## polar orthorhombic (Pca21) Hf0.25Zr0.75O2 with Sc on 12.5% of the cation sites and compensating vacancies on 3.12% of the O sites, stress-free, one quasi-random Zr21Hf7Sc4O62 cell, uniform polarization reversal with the polar and spacer layers swapping roles
r2SCAN+rVV10 results
mean distance moved by the anions relative to the cations: 0.438 Å
path-averaged effective charge of an anion: -1.97 e

## Ce-doped polar orthorhombic HfO₂ (Pca2₁) with Ce on 12.5% of cation sites, (111) epitaxial film, biaxial strain of 0%, alloy modelled by one Hf₂₈Ce₄O₆₄ SQS, spatially uniform switching via a tetragonal structure
r2SCAN+rVV10 results
mean distance moved by the anions relative to the cations: 0.540 Å
path-averaged effective charge of an anion: -1.93 e

## Ce-doped polar orthorhombic ZrO₂ (Pca2₁) with Ce on 12.5% of cation sites, (001) layer under equibiaxial strain of 0%, one Zr₂₈Ce₄O₆₄ special quasi-random cell, domain-wall-free switching with interchange of spacer and polar sublayers
r2SCAN+rVV10 results
mean distance moved by the anions relative to the cations: 0.528 Å
path-averaged effective charge of an anion: -1.95 e

## Pca2₁ HfO₂ with 3.12% Be on cation sites, compensated by vacancies on 1.56% of O sites, (001)-oriented film at -2% epitaxial strain, biaxial, one Hf₃₁BeO₆₃ special quasirandom structure, uniform switching through the Pbcm phase, oxygen ions passing through the cation planes
r2SCAN+rVV10 results
mean distance moved by the anions relative to the cations: 0.721 Å
path-averaged effective charge of an anion: -1.98 e